1. zinc oxide (ZnO), N–H defect pair (N_O–H_i), charge +1, spin 1/2, about Cs symmetry, nucleus: Zn with 3 O at 1.90 to 1.93 Å and 1 H at 2.09 Å, 2.76 Å from the atom with the most spin: PBEsol on HSE06 geometries (remark: the isotropic part lacks core polarization) ⁶⁷Zn Fermi contact parameter a -4.23 MHz, ⁶⁷Zn dipolar hyperfine coupling T (A∥ = a_iso + 2T) 0.58 MHz
2. silicon (Si), Ga–Zn defect pair (Ga_Si–Zn_Si), charge 0, spin 1/2, about Cs symmetry, nucleus: Zn with 3 Si at 2.32 to 2.40 Å, part of the defect, 2.39 Å from the atom with the most spin: HSE06 (remark: probably depends on the cell's size; the isotropic part lacks core polarization) ⁶⁷Zn Fermi contact parameter a -20.1 MHz, ⁶⁷Zn dipolar hyperfine coupling T (A∥ = a_iso + 2T) 9.20 MHz
3. α-alumina (R-3c), Zn-on-Al substitution (Zn_Al), charge 0, spin 1/2, about C1 symmetry, nucleus: Zn with 6 O at 1.92 to 2.12 Å, part of the defect, 2.08 Å from the atom with the most spin: DD-PBE0 on HSE06 geometries (remark: the isotropic part lacks core polarization) ⁶⁷Zn Fermi contact parameter a -69.5 MHz, ⁶⁷Zn dipolar hyperfine coupling T (A∥ = a_iso + 2T) 17.3 MHz
4. IGZO (InGaZnO4) (P2/m), Hf–vacancy defect pair (Hf_In–V_Ga), Ga and Zn ordered in rows, charge -1, spin 1/2, on the In site with 6 O at a mean 2.19 Å, about C1 symmetry, nucleus: Zn with 4 O at 1.95 to 2.00 Å, 1.96 Å from the atom with the most spin, the lower in isotropic coupling's size of 2 such: r2SCAN on HSE06 geometries (remark: the isotropic part lacks core polarization) ⁶⁷Zn Fermi contact parameter a -19.2 MHz, ⁶⁷Zn dipolar hyperfine coupling T (A∥ = a_iso + 2T) -2.66 MHz
5. beta-gallium oxide, Zn-on-Ga substitution (Zn_Ga), charge 0, spin 1/2, on the Ga site with 4 O at a mean 1.84 Å, about Cs symmetry, nucleus: Zn with 4 O at 1.89 to 2.02 Å, part of the defect, 2.02 Å from the atom with the most spin: r2SCAN on HSE06 geometries (remark: the isotropic part lacks core polarization) ⁶⁷Zn Fermi contact parameter a -24.0 MHz, ⁶⁷Zn dipolar hyperfine coupling T (A∥ = a_iso + 2T) 4.84 MHz
6. sinoite (disilicon dinitride oxide), Zn-on-Si substitution (Zn_Si), charge 0, spin 1, about C1 symmetry, nucleus: Zn with 1 O at 1.82 Å and 3 N at 1.92 to 1.99 Å, part of the defect, 1.95 Å from the atom with the most spin: r2SCAN on HSE06 geometries (remark: the isotropic part lacks core polarization) ⁶⁷Zn Fermi contact parameter a -21.3 MHz, ⁶⁷Zn dipolar hyperfine coupling T (A∥ = a_iso + 2T) 2.21 MHz